Crystal & Space group & System & Method & Remark & Result \\
\hline
cyclo[CCHCHCHCHCH](a) → CHCHCHCHCHC(a) step on a TiN(100) slab with mixed N–Ti termination & - & - & harmonic transition-state theory on r²SCAN+rVV10//rev-vdW-DF2 & the same calculation in rev-vdW-DF2 missed its lab check on barriers & lg(k_fwd/s⁻¹) at 200 °C -11.0; lg(k_fwd/s⁻¹) at 300 °C -7.0; lg(k_fwd/s⁻¹) at 400 °C -4.3; log10 kr (s⁻¹) for the reverse reaction at 300 °C 9.9 \\
aqueous Si-N scission with HF as the etching species (Si(NH₂)₃-NHSi(CH₃)₃ cluster for SiCN) & - & associative pathway, 3 additional explicit waters, etchant concentration 1 mol/L & LC-ωPBE-D3(BJ)/SMD//B3LYP-D4 & this method missed its lab check; probably overstates the barrier, as another protonated group would leave first; ωB97M-V's Si-N barriers are far below those from measured etch rates & activation free energy at 25 °C (largest rise from the reactants or any earlier minimum) 49.6 kJ mol⁻¹; common logarithm of the transition-state theory (TST) rate per bond per second in 1 molar etchant at 25 °C 4.1 \\
HfO₂/SiO₂ dielectric stack on the (001) surface of Si₀.₇₅Ge₀.₂₅ constrained in plane to the Si lattice constant & - & O atom (bonded to 1 Si at 1.61 Å and 1 Sb at 1.96 Å with an angle of 151°; bonded to the added Sb; 0.1 Å into the amorphous SiO2 from the Si0.75Ge0.25/SiO2 interface at the channel's lower face) at a Si dangling bond (backed by two Ge and one O) with Sb in place of the Si (charge 0; at the Si0.75Ge0.25/SiO2 interface at the channel's lower face) in a stack & HSE06 ΔSCF & atoms' shifts narrowly missed their lab check; one small model of the interface; the alloy is an ordered stand-in & O 1s core-level shift (CLS) referenced to the same atom in the defect-free cell -0.85 eV \\
diamond cubic Si & Fd-3m & Ta on Si's site, charge +1, Ta relaxed off the site, no free-carrier scattering, 1e20 defects/cm³ & HSE06 (partly with r²SCAN force constants) + T-matrix and Boltzmann transport & the same calculation in r2SCAN missed its lab check on dopants that give free carriers; from a small supercell, whose images affect the defect strongly & average mass-only phonon-defect scattering rate at 1 THz 1.0 ns⁻¹; average mass-only phonon-defect scattering rate at 1.5 THz 8.8 ns⁻¹; average mass-only phonon-defect scattering rate at 2 THz 86 ns⁻¹; average mass-only phonon-defect scattering rate at 3 THz 180 ns⁻¹; average mass-only phonon-defect scattering rate at 4 THz 78 ns⁻¹; average mass-only phonon-defect scattering rate at 6 THz 72 ns⁻¹ \\